Computed values

TiPtCuZn (space group No. 119) by r²SCAN (remark: doubtful) => bare in-plane plasma frequency ωp,ab 4.071 eV
BaAu (space group No. 166), on the lattice of BaIr by r²SCAN => bare in-plane plasma frequency ωp,ab 1.575 eV, direction-averaged ρλ 47.69 10⁻¹⁶ Ω m², ρλ figure of merit for basal-plane transport 57.42 10⁻¹⁶ Ω m², out-of-plane (c-axis) ρλ product 35.62 10⁻¹⁶ Ω m²
BaPt (space group No. 166) by r²SCAN => bare in-plane plasma frequency ωp,ab 1.872 eV, direction-averaged ρλ 38.38 10⁻¹⁶ Ω m², ρλ figure of merit for basal-plane transport 36.52 10⁻¹⁶ Ω m², out-of-plane (c-axis) ρλ product 42.74 10⁻¹⁶ Ω m²
Ta3In (space group No. 123) by GGA-PBEsol (remark: doubtful) => bare in-plane plasma frequency ωp,ab 4.088 eV
hexagonal close-packed palladium by r²SCAN (remark: doubtful) => bare in-plane plasma frequency ωp,ab 6.869 eV; vs measured: Pd (Fm-3m): plasma energy 6.5 eV (crystalline, Drude range up to 0.16 eV, damping 0.16 eV, optical)
CuInSb (space group No. 129) by r²SCAN (remark: doubtful) => bare in-plane plasma frequency ωp,ab 7.522 eV, unscreened plasma frequency along c 6.599 eV
TiAuAg2 (space group No. 139) by GGA-PBEsol => bare in-plane plasma frequency ωp,ab 3.883 eV, unscreened plasma frequency along c 2.286 eV, direction-averaged ρλ 14.22 10⁻¹⁶ Ω m², ρλ figure of merit for basal-plane transport 11.47 10⁻¹⁶ Ω m², out-of-plane (c-axis) ρλ product 27.39 10⁻¹⁶ Ω m², VRH Poisson's ratio 0.356
IrB (space group I41md) by BEEF-vdW (remark: doubtful) => bare in-plane plasma frequency ωp,ab 2.996 eV
CaLu3 (space group No. 187) by r²SCAN (remark: doubtful) => bare in-plane plasma frequency ωp,ab 1.949 eV